Within r2SCAN, a metal with a share of the trapped electrons at interstitial H (charge -1; with two electrons trapped on metals) in amorphous oxide with a metal composition of In:Ga:Zn = 1:2:1 (remark: such values missed their lab check; a learned potential made the glass; some sites may ionize in a larger cell; some sites include a lasting rearrangement of the glass; most sites are probably less stable than at charge +1) is found to have a ⁶⁷Zn nuclear quadrupole coupling constant C_Q (mean absolute value, 10 sites with Zn in that position) of 23.2 MHz, a minimum magnitude of the ⁶⁷Zn quadrupolar coupling constant C_Q over 10 sites where that atom is Zn of 13.5 MHz, a ⁶⁷Zn C_Q magnitude (max of 10 Zn sites) of 35.2 MHz and a ⁶⁷Zn C_Q magnitude std. dev. (1σ, 10 Zn sites) of 7.4 MHz.